Calculated properties

Task: estimate the PBEsol+DMFT result for Ca$_{4}$Mn$_{3}$Zn in Pmm2 (P = 3 GPa).
Answer: highest long-lived on-site d-electron moment in the paramagnetic (PM) phase 3.706 Bohr magnetons and largest instantaneous d-shell magnetic moment 3.773 Bohr magnetons

Task: estimate the PBEsol+DMFT result for IrRhZnGa in F$\bar{4}$3m.
Answer: highest long-lived on-site d-electron moment in the paramagnetic (PM) phase 0.026 Bohr magnetons, largest instantaneous d-shell magnetic moment 1.126 Bohr magnetons and effective mass enhancement 1.050

Task: estimate the PBEsol+DMFT result for Co$_{3}$Pd$_{2}$Ni$_{3}$ in P3m1.
Answer: highest long-lived on-site d-electron moment in the paramagnetic (PM) phase 1.324 Bohr magnetons, largest instantaneous d-shell magnetic moment 1.789 Bohr magnetons and effective mass enhancement 2.850

Task: estimate the PBEsol+DMFT result for CuHfF6 in R-3.
Answer: highest long-lived on-site d-electron moment in the paramagnetic (PM) phase 0.961 Bohr magnetons and largest instantaneous d-shell magnetic moment 0.982 Bohr magnetons

Task: estimate the PBEsol+DMFT result for Ta$_{2}$VPd$_{9}$ in P4/mmm.
Answer: highest long-lived on-site d-electron moment in the paramagnetic (PM) phase 3.130 Bohr magnetons and largest instantaneous d-shell magnetic moment 3.306 Bohr magnetons

Task: estimate the PBEsol+DMFT result for cubic Mn$_{3}$Ga in Fm$\bar{3}$m (P = 1.5 GPa).
Answer: highest long-lived on-site d-electron moment in the paramagnetic (PM) phase 2.220 Bohr magnetons and largest instantaneous d-shell magnetic moment 2.766 Bohr magnetons

Task: estimate the PBEsol+DMFT result for ZrIrCo in Imma.
Answer: highest long-lived on-site d-electron moment in the paramagnetic (PM) phase 0.318 Bohr magnetons, largest instantaneous d-shell magnetic moment 1.514 Bohr magnetons and effective mass enhancement 1.304

Q: What does PBEsol+DMFT give for Ni2Ag2In5Bi in P3m1?
A: The highest long-lived on-site d-electron moment in the paramagnetic (PM) phase is 0.080 Bohr magnetons, the largest instantaneous d-shell magnetic moment is 0.961 Bohr magnetons and the effective mass enhancement is 1.140.

Task: estimate the PBEsol+DMFT result for VTe$_{2}$ in P6$_{3}$mc (P = 2 GPa).
Answer: highest long-lived on-site d-electron moment in the paramagnetic (PM) phase 0.848 Bohr magnetons, largest instantaneous d-shell magnetic moment 2.088 Bohr magnetons and effective mass enhancement 1.801

Task: estimate the PBEsol+DMFT result for Mn2CoN in P-6m2.
Answer: highest long-lived on-site d-electron moment in the paramagnetic (PM) phase 0.796 Bohr magnetons, largest instantaneous d-shell magnetic moment 2.172 Bohr magnetons and effective mass enhancement 1.980

Q: What does PBEsol+DMFT give for ScPd$_{8}$ in I4/mmm?
A: The highest long-lived on-site d-electron moment in the paramagnetic (PM) phase is 0.063 Bohr magnetons, the largest instantaneous d-shell magnetic moment is 0.677 Bohr magnetons and the effective mass enhancement is 1.112.

Q: What does PBEsol+DMFT give for In$_{2}$PbFeCl$_{6}$ in R$\bar{3}$?
A: The highest long-lived on-site d-electron moment in the paramagnetic (PM) phase is 3.857 Bohr magnetons and the largest instantaneous d-shell magnetic moment is 3.877 Bohr magnetons.

Q: What does PBEsol+DMFT give for Ti$_{4}$AuIn$_{3}$ in P4/mmm?
A: The highest long-lived on-site d-electron moment in the paramagnetic (PM) phase is 0.432 Bohr magnetons, the largest instantaneous d-shell magnetic moment is 1.723 Bohr magnetons and the effective mass enhancement is 1.468.

Q: What does PBEsol+DMFT give for LiBa$_{2}$CuO$_{4}$ in P4/mmm?
A: The highest long-lived on-site d-electron moment in the paramagnetic (PM) phase is 0.000 Bohr magnetons and the largest instantaneous d-shell magnetic moment is 0.795 Bohr magnetons.

Q: What does PBEsol+DMFT give for Sr$_{2}$TiNbO$_{6}$ in I4/m?
A: The highest long-lived on-site d-electron moment in the paramagnetic (PM) phase is 0.143 Bohr magnetons, the largest instantaneous d-shell magnetic moment is 1.431 Bohr magnetons and the effective mass enhancement is 1.239.

Q: What does PBEsol+DMFT give for NbSi$_{3}$C$_{4}$ in Amm2 (P = 6 GPa)?
A: The highest long-lived on-site d-electron moment in the paramagnetic (PM) phase is 0.111 Bohr magnetons, the largest instantaneous d-shell magnetic moment is 1.637 Bohr magnetons and the effective mass enhancement is 1.076.

Q: What does PBEsol+DMFT give for Ta$_{3}$CrAl$_{2}$C$_{2}$ in P3m1?
A: The highest long-lived on-site d-electron moment in the paramagnetic (PM) phase is 0.382 Bohr magnetons, the largest instantaneous d-shell magnetic moment is 1.989 Bohr magnetons and the effective mass enhancement is 1.163.

Task: estimate the PBEsol+DMFT result for Ti6O in P-31c (+1.2% biaxial strain in the (10-10) plane).
Answer: highest long-lived on-site d-electron moment in the paramagnetic (PM) phase 0.115 Bohr magnetons, largest instantaneous d-shell magnetic moment 1.653 Bohr magnetons and effective mass enhancement 1.247

Task: estimate the PBEsol+DMFT result for LaMoO$_{4}$ in I4$_{1}$/a.
Answer: highest long-lived on-site d-electron moment in the paramagnetic (PM) phase 0.840 Bohr magnetons and largest instantaneous d-shell magnetic moment 1.636 Bohr magnetons

Q: What does PBEsol+DMFT give for BaCo$_{6}$As$_{2}$ in P4/mmm?
A: The highest long-lived on-site d-electron moment in the paramagnetic (PM) phase is 1.092 Bohr magnetons, the largest instantaneous d-shell magnetic moment is 1.661 Bohr magnetons and the effective mass enhancement is 2.411.

Q: What does PBEsol+DMFT give for Ba$_{3}$V$_{2}$O$_{6}$ in I4/mmm?
A: The highest long-lived on-site d-electron moment in the paramagnetic (PM) phase is 1.814 Bohr magnetons and the largest instantaneous d-shell magnetic moment is 2.119 Bohr magnetons.

Q: What does PBEsol+DMFT give for MnCd$_{2}$ in P4/mmm (remark: not the ground state)?
A: The highest long-lived on-site d-electron moment in the paramagnetic (PM) phase is 3.364 Bohr magnetons and the largest instantaneous d-shell magnetic moment is 3.501 Bohr magnetons.

Task: estimate the PBEsol+DMFT result for FeRh2Pt3 in Cm (on the lattice of FeCo2Pt3).
Answer: highest long-lived on-site d-electron moment in the paramagnetic (PM) phase 2.148 Bohr magnetons and largest instantaneous d-shell magnetic moment 2.576 Bohr magnetons

Q: What does PBEsol+DMFT give for RuIr$_{3}$ in Pm$\bar{3}$m (cell parameters taken from ZrIr$_{3}$)?
A: The highest long-lived on-site d-electron moment in the paramagnetic (PM) phase is 0.171 Bohr magnetons, the largest instantaneous d-shell magnetic moment is 1.603 Bohr magnetons and the effective mass enhancement is 1.077.

Q: What does PBEsol+DMFT give for NbSnPtSe$_{6}$ in R3?
A: The highest long-lived on-site d-electron moment in the paramagnetic (PM) phase is 0.252 Bohr magnetons, the largest instantaneous d-shell magnetic moment is 1.702 Bohr magnetons and the effective mass enhancement is 1.131.

Q: What does PBEsol+DMFT give for NbNi$_{5}$Pd$_{3}$ in Imm2?
A: The highest long-lived on-site d-electron moment in the paramagnetic (PM) phase is 0.337 Bohr magnetons, the largest instantaneous d-shell magnetic moment is 1.747 Bohr magnetons and the effective mass enhancement is 1.988.

Q: What does PBEsol+DMFT give for Ru2Co2GeSi in #99 (in the Co2Ni2GeSi lattice)?
A: The highest long-lived on-site d-electron moment in the paramagnetic (PM) phase is 0.227 Bohr magnetons, the largest instantaneous d-shell magnetic moment is 1.498 Bohr magnetons and the effective mass enhancement is 1.309.

Task: estimate the PBEsol+DMFT result for LaCuO$_{3}$ in R$\bar{3}$c (biaxially strained by +0.5% in the (0001) plane).
Answer: highest long-lived on-site d-electron moment in the paramagnetic (PM) phase 0.108 Bohr magnetons, largest instantaneous d-shell magnetic moment 0.940 Bohr magnetons and effective mass enhancement 1.317

Q: What does PBEsol+DMFT give for NiW in Pm$\bar{3}$m?
A: The highest long-lived on-site d-electron moment in the paramagnetic (PM) phase is 0.094 Bohr magnetons, the largest instantaneous d-shell magnetic moment is 1.059 Bohr magnetons and the effective mass enhancement is 1.175.

Q: What does PBEsol+DMFT give for MgPt$_{4}$PdSb in P4/mmm (biaxially strained by +1.5% in the (001) plane)?
A: The highest long-lived on-site d-electron moment in the paramagnetic (PM) phase is 0.020 Bohr magnetons, the largest instantaneous d-shell magnetic moment is 0.664 Bohr magnetons and the effective mass enhancement is 1.005.

Task: estimate the PBEsol+DMFT result for SrCuO6I in P-31c.
Answer: highest long-lived on-site d-electron moment in the paramagnetic (PM) phase 1.604 Bohr magnetons and largest instantaneous d-shell magnetic moment 1.690 Bohr magnetons

Q: What does PBEsol+DMFT give for Ta$_{6}$FeBi$_{2}$ in P$\bar{6}$2m?
A: The highest long-lived on-site d-electron moment in the paramagnetic (PM) phase is 0.197 Bohr magnetons, the largest instantaneous d-shell magnetic moment is 1.752 Bohr magnetons and the effective mass enhancement is 1.062.